With r²SCAN+rVV10, we obtain for Cd30SnSe16S16 (Cm) a volume per atom of 27 Å3/atom.
Calculations on Li4CaGd4Mg3Si4O16F8 (P1) with r2SCAN yield a volume per atom of 11 Å3/atom.
With r2SCAN, we obtain for ZnGa3ON3 (P1) a volume per atom of 12 Å3/atom.
Calculations on La3Al2O7 (I4/mmm) with r2SCAN yield a volume per atom of 12 Å3/atom.